Calculated properties

Formula	System	Theory	Remark	Result
Sr-deficient perovskite SrZrO<sub>3</sub> with 1 Sr-site vacancy and 2 Sr-site Nd per 8 f.u.	lowest-energy configuration found, zero stress, space group Pm	r2SCAN+rVV10	not checked against measurements	effective co-ordination number of strontium 7.5; maximum displacement of strontium atoms from their ideal sites 0.26 Å; mean bond distance around Zr 2.095 Å; d<sub>min</sub> of Zr bonds 2.026 Å; effective co-ordination number of zirconium 5.9; maximum displacement of zirconium atoms from their ideal sites 0.09 Å
antipolar orthorhombic (Pbca) ZrO2 with Sr on 6.25% of the cation sites and compensating vacancies on 3.12% of the O sites	clamped to the polar phase's (001) plane at -2% biaxial strain, in its own lowest orientation, one quasi-random Zr30Sr2O62 cell	r2SCAN+rVV10	-	ECN(Sr) 7.2; mean bond length around Sr 2.520 Å; ECN(Zr) 6.5; mean bond length around Zr 2.134 Å; ECN(O) 3.3; mean bond length around O 2.135 Å
Sr/Zr co-doped BaTiO<sub>3</sub> perovskite (6 Sr replacing Ba and 6 Zr replacing Ti per 8 f.u.)	one special quasirandom structure, stress-free, monoclinic Cc	r2SCAN+rVV10	not checked against measurements	effective co-ordination number of strontium 9.2; maximum displacement of strontium atoms from their ideal sites 0.17 Å; mean bond distance around Zr 2.089 Å; d<sub>min</sub> of Zr bonds 2.055 Å; effective co-ordination number of zirconium 6; maximum displacement of zirconium atoms from their ideal sites 0.05 Å